Within HSE06, interstitial Cu near the interface of SiO2 on Si(001) (model 2) (2.7 Å into the Si from interface 1, bonded to 1 O + 6 Si at charge +1, bonded to 1 O + 1 Si at charge -1, Fermi level at the VBM of Si, against fcc Cu) (remark: one site in one model; includes a wider rearrangement of the stack; its depth differs with its charge; a hybrid's energy for a metal is a doubtful reference; not checked against measurements) is found to have a defect formation energy in charge state -1 of 2.68 eV.
Within PBEsol ΔSCF on r2SCAN geometries, a defect pair of a Ca-for-Hf substitution and a S-for-O substitution in baddeleyite-type hafnium oxide (charge -2, on the O site with 3 Hf at 2.04 to 2.14 Å, atom: Hf with 6 O at 2.06 to 2.22 Å and 1 S at 2.40 Å, 2.4 Å from the defect) (remark: such values missed their lab check, which had only other elements; the frozen core may make Hf's shifts 10 to 20% too large) is found to have a ΔEB(Hf 4f) relative to the perfect crystal of -0.67 eV.
An O atom (neighbours Zn at 1.97 Å (which has 4 O), In at 2.07 Å (5 O), Zn at 2.07 Å (4 O), In at 2.20 Å (5 O)) in amorphous phase of InGaZnO4 (270 K/ps quench) (undefected host, quenched structure no. 5, broadening width 1 eV, energies corrected to reproduce the experimental peak in ZnO) was studied in r2SCAN with half a core hole (remark: not checked against measurements; a learned potential made the glass), where its O K-edge XAS peak cross-section (1st of 3 peaks) equals 0.95 Mb, its σ_abs at O K-edge peak 2 of 3 equals 1.47 Mb and its O K-edge absorption cross section at the 3rd of 3 peaks equals 0.47 Mb.
Within PBEsol on rescaled r2SCAN geometries, the Ru-Ru pair (Ru on Al's site) in Al (Fm-3m) (108-site supercell) (remark: the same calculation in r2SCAN missed its lab check on indium's pairs in Cu and Ag; the interaction reaches far, so further shells and periodic images may matter; may not be converged with the k-mesh) is found to have a binding energy of the lowest-energy configuration found (positive = attractive) of 0.084 eV.
Within r2SCAN on r2SCAN+rVV10 geometries, an O atom (bonded to Mo) of intact adsorbed MoOCl4 on bare Ge(100) in the p(2×2) buckled-dimer reconstruction (θ = 0.78 nm⁻²) (remark: at best metastable, as a reacted form is lower; less sure, as electrons probably drifted into a level that the hole pulls down) is found to have a Bader charge of O with the core hole (hole charge included) of -0.46 e and an adsorbate Bader electron gain in the core-hole state (overstates charge transfer) of 0.49.
flat-constrained layered hexagonal GaN with 2.08% P substitution on the anion sublattice (unstrained Ga48PN47 supercell) was studied in PBEsol (remark: not checked against measurements), where its relative energy (wurtzite phase = 0) equals 469.9 meV per formula unit.
Li on Zn's site next to interstitial Li in wurtzite ZnO (P63mc) (charge 0, Cs symmetry, local vibrational mode: the highest of 8, shared by the defect's Li and Li) was studied in r2SCAN (remark: its lab check passed, but had no case like this; the structure may be metastable in r2SCAN), where its wave number within the harmonic approximation equals 711 cm⁻¹ and its harmonic vibrational wavenumber for ⁶Li replacing ⁷Li on both of the defect's Li atoms equals 755 cm⁻¹.
Within HSE06, nitrogen substituting for oxygen together with added hydrogen near the amorphous Al2O3/amorphous InGaZnO4 interface (in the amorphous InGaZnO4, 0.2 Å away from interface 1) (remark: one site in one model; the glass itself may hold the carrier; the passivant doesn't stay bonded at the defect; includes a wider rearrangement of the stack; an unsure charge correction; its depth differs with its charge; this method missed its lab check) is found to have a (+6/+5) charge transition level above the VBM of amorphous InGaZnO4 of 1.87 eV.
The reaction SiCl3* + H* → SiCl2* + HCl(g) (elimination from an adsorbed fragment; the group's Cl leaves with the other site's H, and its Si atom bonds to that site) at two neighbouring rebonded atoms at a step's foot (Si-SiCl3 and Si-H) on otherwise H-passivated Si(001)-2×1 surface with rebonded SB steps (in-plane supercell area 4.73 nm²) was studied in r2SCAN+rVV10, where its zero-point vibrational contribution to the energy of reaction to the separated products equals -0.07 eV.
Within r2SCAN+rVV10, rock salt Al0.67Sc0.33N with Zn on 2.08% of the cation sites and O on 2.08% of the anion sites (stress-free, one quasi-random Al31Sc16ZnN47O cell) (remark: the same calculation in HSE06 missed its lab check) is found to have a theoretical energy band gap (counting any defect levels) of 1.85 eV.
Within HSE06 on r2SCAN geometries, an O atom (bonded to 3 In and 1 Ga; 2.60 Å from the defect) at an O vacancy holding two H (charge 0; as two H on metals; the missing O was bonded to 1 In, 2 Ga and 1 Zn; nearest metals Ga at 1.7 Å, Zn at 1.8 Å, In at 2.2 Å, Ga at 3.1 Å and In at 3.7 Å) in amorphous mixed oxide of indium, gallium and zinc in the atomic proportions 2:1:1 (remark: such values missed their lab check; a learned potential made the glass; the sign means little, as η is near 1) is found to have a ¹⁷O QCC (C_Q) of 1.73 MHz.
[Bi(C2H5O7P2)(H2O)4] in aqueous solution (roughly pentagonal bipyramidal, singlet, ligand bound by 1 alcohol O and 2 phosphoryl O, protonated at phosphoryl O ×2; ligand, in any protonation state: 1-hydroxyethane-1,1-diphosphonate) was studied in B3LYP-D4/C-PCM with 12 explicit outer waters, where its mean Bi–O bond length (alcohol O of the ligand) equals 2.265 angstrom, its mean bismuth–phosphoryl oxygen bond length equals 2.385 angstrom, its Bi–water bond distance (avg.) equals 2.606 angstrom, its number of solute–outer water hydrogen bonds with the solute as donor equals 8 and its number of H-bonds accepted from outer-shell waters equals 9.
A defect pair of a Zr-for-Al substitution and H at an interstitial site in wurtzite aluminum nitride (charge 0, Cs symmetry, local vibrational mode: the 2nd highest of 3) was studied in PBEsol at r2SCAN's lattice, where its wave number within the harmonic approximation equals 1414 cm⁻¹.
The reaction Si-O + H2 → Si-H + H-O of one molecule with one Si-O bond in densified non-crystalline SiO2 (single 1.65 Å bond picked for low TS energy, attacked Si 4-fold coordinated by O, leaving O 2-fold coordinated by Si, bond angle at that O 124°) was studied in PBE0-D3(BJ) on r2SCAN+rVV10 geometries (remark: barely checked against measurements; the glass is a bond-switching model; probably about 0.2 eV too low, to judge by coupled cluster on molecules), where its reaction barrier measured from the free molecule and the empty glass equals 1.76 eV and its activation energy relative to the molecule's lowest-energy state next to the bond equals 1.42 eV.
A Ga atom (bonded to 3 N at 1.86 to 1.87 Å; 2.4 Å from the defect's centre; 0.8 Å into the GaN from the interface at the Ga face (0001) of GaN) at an N vacancy (charge +3; 1.6 Å into the GaN from the interface at the Ga face (0001) of GaN) in a stack of epitaxial Al0.25Ga0.75N on GaN(0001) with no misfit strain relaxation was studied in r2SCAN ΔSCF on HSE06 geometries (remark: atoms' shifts narrowly missed their lab check; one small model of the interface; the alloy is an ordered stand-in; a final state kept from drawing electrons into an empty level), where its Ga 2p binding energy shift with respect to the same atom without the defect equals 1.79 eV.
Within HSE06, oxygen interstitial close to the amorphous HfO2/amorphous InGaZnO4 interface (3.2 Å into the amorphous HfO2 from interface 2, bonded to 1 Hf + 1 O at charge +2, bonded to 1 Ga + 2 In + 1 Zn at charge -2) (remark: one site in one model; the defect moves or rebonds away from this site; its depth differs with its charge) is found to have a M_tot (spin) for charge state -2 of 0.00 μ_B, a minimum bond length at the O atom (O–Ga bond), charge state -2 of 1.952 angstrom and an IAO-based partial atomic charge on O at total charge -2 of -0.90 e.